Calculated properties

LAK on r²SCAN geometries run on amorphous In2O3, O atom (bonded to 4 In; 3.40 Å from the defect) at an O vacancy holding one H (charge +1; as H on metal; the missing O was bonded to 4 In; nearest metals In at 2.3 Å, In at 2.4 Å, In at 2.5 Å, In at 2.5 Å and In at 3.0 Å) (remark: such values missed their lab check; a learned potential made the glass) finished: nuclear quadrupole coupling constant C_Q of ¹⁷O = -1.20 MHz
LAK on r²SCAN geometries run on a-InGaZnO (In:Ga:Zn = 3:2:1), O atom (bonded to 2 In and 1 Ga; 2.56 Å from the defect) at an O vacancy (charge +2; the missing O was bonded to 1 In, 2 Ga and 1 Zn; nearest metals Zn at 2.4 Å, Ga at 2.5 Å, In at 2.8 Å, Ga at 2.9 Å and Ga at 3.5 Å) (remark: such values missed their lab check; a learned potential made the glass) finished: nuclear quadrupole coupling constant C_Q of ¹⁷O = 5.18 MHz
DFT (r2SCAN) run on amorphous Ga-Zn oxide (Ga:Zn = 2:1), O atom (bonded to 1 Ga and 3 Zn at 1.86 to 2.11 Å), defect-free, quenched sample 5 (remark: such values missed their lab check; a learned potential made the glass) finished: nuclear quadrupole coupling constant C_Q of ¹⁷O = -2.21 MHz, quadrupole asymmetry parameter η = 0.70
DFT (r2SCAN) run on amorphous Ga2O3, O atom (bonded to 3 Ga; 3.46 Å from the defect) at interstitial H (charge +1; as a hydroxyl; nearest metals Ga at 2.4 Å, Ga at 2.5 Å, Ga at 3.0 Å, Ga at 3.1 Å and Ga at 3.2 Å) (remark: such values missed their lab check; a learned potential made the glass) finished: nuclear quadrupole coupling constant C_Q of ¹⁷O = 4.97 MHz, quadrupole asymmetry parameter η = 0.28
LAK on r²SCAN geometries run on a-InGaZnO (In:Ga:Zn = 2:3:1), O atom (bonded to 1 In, 1 Ga and 1 Zn; to 1 In and 2 Ga without the defect; 3.79 Å from the defect) at an O vacancy (charge 0; the missing O was bonded to 2 Ga and 1 Zn; nearest metals Ga at 0.9 Å, Ga at 2.0 Å, Zn at 2.2 Å, Zn at 2.9 Å and Ga at 3.2 Å) (remark: such values missed their lab check; a learned potential made the glass; includes a lasting rearrangement of the glass) finished: nuclear quadrupole coupling constant C_Q of ¹⁷O = -4.05 MHz
HSE06 on r²SCAN geometries run on amorphous oxide of In and Ga in the atomic ratio 2:1, O atom (bonded to 3 Ga; 2.67 Å from the defect) at an O vacancy holding two H (charge 0; as two H on metals; the missing O was bonded to 2 In and 2 Ga; nearest metals Ga at 2.0 Å, Ga at 2.0 Å, In at 2.6 Å, In at 2.6 Å and Ga at 3.5 Å) (remark: such values missed their lab check; a learned potential made the glass) finished: nuclear quadrupole coupling constant C_Q of ¹⁷O = 5.44 MHz
LAK on r²SCAN geometries run on amorphous In-Ga-Zn oxide (In:Ga:Zn = 2:1:3), O atom (bonded to 2 In and 1 Zn; 3.12 Å from the defect) at an O vacancy (charge +2; the missing O was bonded to 2 In and 1 Zn; nearest metals Zn at 2.1 Å, In at 2.4 Å, In at 2.8 Å, Zn at 3.1 Å and Zn at 3.1 Å) (remark: such values missed their lab check; a learned potential made the glass; includes a lasting rearrangement of the glass) finished: nuclear quadrupole coupling constant C_Q of ¹⁷O = 4.83 MHz
LAK on r²SCAN geometries run on amorphous oxide of In and Ga in the atomic ratio 3:1, O atom (bonded to 3 In and 1 Ga; 3.93 Å from the defect) at interstitial H (charge +1; as a hydroxyl; nearest metals In at 2.4 Å, In at 2.6 Å, Ga at 2.8 Å, In at 2.8 Å and In at 3.0 Å) (remark: such values missed their lab check; a learned potential made the glass; includes a lasting rearrangement of the glass) finished: nuclear quadrupole coupling constant C_Q of ¹⁷O = 1.74 MHz